First-principles data

atomic F on the Si-terminated TaSi2(10-12) surface, 1.0 F atoms/nm², most stable site
functional: rev-vdW-DF2
height of F above the clean surface's top atoms: 1.21 Å
distance from F to the nearest Si: 1.65 Å
Bader charge of F: -0.86 e

single F dopant replacing a host atom 2.1 Å under the Mo(110) surface, F displaced from the lattice site after relaxation
functional: rev-vdW-DF2
remark: metastable, as the impurity lies over 1 eV lower away from the site
height of F above the clean surface's top atoms: -2.85 Å
displacement of F from the lattice site: 1.04 Å
distance from F to the nearest Mo: 2.20 Å
Bader charge of F: -0.78 e
largest displacement of a host atom: 0.16 Å

tetragonal MoSi2(110) surface (Mo/Si-terminated) containing one F-on-Si point defect at a depth of 4.5 Å
functional: rev-vdW-DF2
height of F above the clean surface's top atoms: -4.53 Å
displacement of F from the lattice site: 0.49 Å
distance from F to the nearest Mo: 2.18 Å
distance from F to the nearest Si: 2.49 Å
Bader charge of F: -0.77 e
largest displacement of a host atom: 0.10 Å

F in place of one Ti atom 4.6 Å below the Si/Ti-terminated C54-TiSi2(131) surface, axes a < b < c, F relaxes off the site
functional: rev-vdW-DF2
remark: a host atom moved far off its site
height of F above the clean surface's top atoms: -4.47 Å
displacement of F from the lattice site: 1.43 Å
distance from F to the nearest Si: 1.77 Å
distance from F to the nearest Ti: 2.11 Å
Bader charge of F: -0.90 e
largest displacement of a host atom: 1.48 Å